Calculated properties

PBEsol predicts that NbW (100) (space group No. 65) (thickness t = 4.8 Å) has an average nearest-neighbour interatomic distance of 2.653 Å, a distance between the top and bottom atomic planes of the slab of 2.949 Å and a smallest interatomic separation of 2.629 Å.
PBE gives β-N4Si3 (0001) (thickness t = 5.9 Å) an average nearest-neighbour interatomic distance of 1.669 Å, a distance between the top and bottom atomic planes of the slab of 4.850 Å and a smallest interatomic separation of 1.616 Å.
PBE predicts that the (110) surface of antifluorite Na2Se (space group Fm-3m) (14.5 Å film) has an average nearest-neighbour interatomic distance of 2.915 Å, a distance between the top and bottom atomic planes of the slab of 11.98 Å and a smallest interatomic separation of 2.876 Å.
PBEsol predicts that the (11-20) surface of TiSiC2 (space group R3m) (6.3 Å film) has an average nearest-neighbour interatomic distance of 1.876 Å, a distance between the top and bottom atomic planes of the slab of 4.984 Å and a smallest interatomic separation of 1.810 Å.